Formula  Case  Method  Remark  E_seg relative to a substitutional site in bulk IrAl (negative if bound) [eV]
Al-site Ir at the [1-10] symmetric tilt Σ3 (112) grain boundary in CsCl-type IrAl  substituting on the most open Al site, one antisite atom per 0.88 nm²  r2SCAN  not checked against measurements  -0.40